{"compound": "Si(111), with one H on each top Si atom", "system": "Cl atom (in ClMoO2; bonded to Mo) of the adsorbed product of the step Si-H* + MoO2Cl2 → Si-MoO2Cl* + HCl, coverage 0.87 per nm²", "method": "r2SCAN ΔSCF on r2SCAN+rVV10 geometries", "remark": "its lab check passed, but had no case like this; the product may have lower forms; less sure, as electrons probably drifted into a level that the hole pulls down", "core-level Cl 2p3/2 binding energy (from the vacuum level of the adsorbate-free surface, calibrated to one measured line) [eV]": 204.11}
{"compound": "pristine Co(0001)", "system": "Cl atom (bonded to Mo, and to 2 Co of the surface; one of 2 alike) of intact adsorbed MoCl5, 1.19 nm⁻² coverage", "method": "r2SCAN ΔSCF on r2SCAN+rVV10 geometries", "remark": "its lab check passed, but had no case like this; at best metastable, as a reacted form is lower", "core-level Cl 2p3/2 binding energy (from the Fermi level, calibrated to one measured line) [eV]": 198.86}
{"compound": "pristine Ru(0001)", "system": "Cl atom (bonded to 3 Ru of the surface; one of 2 alike) of reacted SOCl2 (split into OS (on Ru) and 2 × Cl (on Ru)), 0.99 nm⁻² coverage", "method": "RPBE ΔSCF on r2SCAN+rVV10 geometries", "remark": "other products may be lower", "core-level Cl 2p3/2 binding energy (from the Fermi level, calibrated to one measured line) [eV]": 198.89}
{"compound": "bare TiN(100)", "system": "Cl atom (bonded to Ti of the surface) of reacted ClF3 (split into Cl (on Ti) and 3 × F (on Ti)), coverage 0.86 per nm²", "method": "RPBE ΔSCF on r2SCAN+rVV10 geometries", "remark": "its lab check passed, but had no case like this; other products may be lower", "core-level Cl 2p3/2 binding energy (from the Fermi level, calibrated to one measured line) [eV]": 197.94}